A sodium substitutional on magnesium in Mg1 O2 Zn1 in Pmc2<sub>1</sub>, no. 26 (ordered phase of the alloy) was studied in r2SCAN, where its Q<sub>Bader</sub>(Na), q = -1 equals 0.85 e.